## 3C-SiC (F-43m)
DFT-PBEsol results
remark: doubtful
energy of mixing from C and Si in the Fd-3m structure: -248.1 meV/atom

## SiC3 (P-4m2)
DFT-PBE results
remark: doubtful: the cell and its end members may not have kept one structure
energy of mixing from C and Si in the Fd-3m structure: 390.1 meV/atom